First-principles data

crystal & space group & method & remark & onset of direct absorption at 1 per μm [eV] & calculated onset above band gap [eV] & onset of direct absorption at 10 per μm [eV] & direct absorption at 589 nm [per μm] & efficiency of an ideal solar cell 0.5 μm thick by direct absorption [%] \\
\hline
SrPu(PO$_4$)$_2$ & C2/m, no. 12 & r2SCAN shifted to the HSE06 gap & - & 3.79 & 0.82 & 4.76 & 0.00 & 1.2 \\
Rb3PaS4 & Cmmm & r2SCAN+rVV10 shifted to the HSE06 gap & - & 3.02 & 0.29 & 3.49 & 0.00 & 3.9 \\
Pb3Zn3WO6(PO4)2 & P321 & r2SCAN shifted to the HSE06 gap & - & 4.57 & 0.04 & 4.79 & 0.00 & 0.0 \\
Rb2PmBiS4 & P2/m & r2SCAN+rVV10 shifted to the HSE06 gap & 4f levels left out & 3.07 & 0.34 & 3.62 & 0.00 & 3.7 \\
CrOF & P2$_1$/c, no. 14 & r2SCAN+U shifted to the HSE06 gap & - & 4.08 & 0.05 & 4.66 & 0.00 & 0.0 \\
TlSb(AsO$_4$)$_2$ & P$\bar{3}$, no. 147 & r2SCAN shifted to the HSE06 gap & - & 4.55 & 0.98 & 4.74 & 0.00 & 0.0 \\
LiGaGeO$_4$ & R$\bar{3}$, no. 148 & r2SCAN shifted to the HSE06 gap & - & 5.00 & 0.25 & 5.96 & 0.00 & 0.0 \\
alpha-sodium tetrathiophosphate & - & r2SCAN shifted to the HSE06 gap & - & 4.41 & 1.03 & 5.23 & 0.00 & 0.0 \\
CsRbTiBr$_6$ & P312, no. 149 & r2SCAN+rVV10 shifted to the HSE06 gap & - & 2.90 & 0.01 & 2.96 & 0.00 & 5.8 \\
BaPr$_2$CuO$_5$ & P4/mbm, no. 127 & r2SCAN shifted to the HSE06 gap & 4f levels left out & 3.88 & 0.28 & 4.31 & 0.00 & 0.1 \\
RbVOF$_3$ & Pbam, no. 55 & r2SCAN+U shifted to the HSE06 gap & - & 4.40 & 0.00 & 5.77 & 0.00 & 0.0 \\
Li2SnBr6 & R-3 & r2SCAN+rVV10 shifted to the HSE06 gap & - & 3.21 & 0.03 & 3.37 & 0.00 & 2.8 \\
KBa$_2$Cr$_2$F$_{11}$ & I4/mmm, no. 139 & r2SCAN+U shifted to the HSE06 gap & - & 6.87 & 1.00 & 6.91 & 0.00 & 0.0 \\
CsCaCuF$_6$ & Imma, no. 74 & r2SCAN shifted to the HSE06 gap & - & 3.78 & 0.01 & 4.25 & 0.00 & 0.3 \\
C$_{16}$H$_{28}$CuN$_4$O$_{14}$ & P$\bar{1}$, no. 2 & r2SCAN+rVV10 shifted to the HSE06 gap & - & 4.94 & 0.56 & 6.17 & 0.00 & 0.0 \\
La3NiInS7 & P63 & r2SCAN shifted to the HSE06 gap & - & 3.03 & 0.07 & 3.12 & 0.00 & 4.1 \\
orthorhombic strontium monouranate & - & r2SCAN shifted to the HSE06 gap & - & 4.37 & 0.33 & 4.77 & 0.00 & 0.0 \\
Ac2IF5 & Immm & r2SCAN shifted to the HSE06 gap & - & 5.89 & 0.11 & 6.35 & 0.00 & 0.0 \\
RbPoO$_2$(OH) & P$\bar{1}$, no. 2 & r2SCAN shifted to the HSE06 gap+SOC & - & 4.43 & 0.39 & 4.70 & 0.00 & 0.0 \\
CSO3ClF3 & P21/c & r2SCAN+rVV10 shifted to the HSE06 gap & - & 6.64 & 0.03 & 7.40 & 0.00 & 0.0 \\
Bi$_3$O$_3$(AsO$_4$) & R3m, no. 160 & r2SCAN shifted to the HSE06 gap+SOC & - & 3.16 & 0.09 & 3.77 & 0.00 & 2.8 \\
Mg$_3$Al$_2$N$_4$ & C2/c, no. 15 & r2SCAN shifted to the HSE06 gap & - & 4.16 & 0.07 & 5.08 & 0.00 & 0.0 \\
Ba$_3$In$_2$NpO$_9$ & P$\bar{3}$m1, no. 164 & r2SCAN shifted to the HSE06 gap & - & 3.40 & 0.16 & 4.00 & 0.00 & 1.7 \\
C13H12N2O4 & P21 & r2SCAN+rVV10 shifted to the HSE06 gap & - & 3.86 & 0.01 & 3.90 & 0.00 & 0.1 \\
ordered Cs$_{0.8}$Rb$_{0.2}$Br & Immm, no. 71 & r2SCAN+rVV10 shifted to the HSE06 gap & - & 5.56 & 0.02 & 6.17 & 0.00 & 0.0 \\
Na$_2$CuPt$_2$O$_6$ & C2/m, no. 12 & r2SCAN shifted to the HSE06 gap & - & 4.04 & 0.61 & 4.33 & 0.00 & 0.2 \\
C$_{14}$H$_{16}$F$_2$N$_2$O$_3$ & P$\bar{1}$, no. 2 & r2SCAN+rVV10 shifted to the HSE06 gap & - & 4.50 & 0.05 & 4.55 & 0.00 & 0.0 \\
Rb2PaF7 & C2/c & r2SCAN shifted to the HSE06 gap & - & 6.46 & 0.06 & 6.65 & 0.00 & 0.0 \\
C22H20CoN6O10 & P-1 & r2SCAN+rVV10 shifted to the HSE06 gap & - & 4.47 & 1.61 & 4.54 & 0.00 & 0.2 \\
SrHf(AsO$_4$)$_2$ & C2/m, no. 12 & r2SCAN shifted to the HSE06 gap & - & 6.28 & 0.41 & 7.06 & 0.00 & 0.0 \\
Tl3Bi(PO4)2 & P-3m1 & r2SCAN shifted to the HSE06 gap+SOC & - & 4.22 & 0.06 & 4.37 & 0.00 & 0.0 \\
SrZr(AsO$_4$)$_2$ & C2/m, no. 12 & r2SCAN shifted to the HSE06 gap & - & 6.23 & 0.83 & 6.74 & 0.00 & 0.0 \\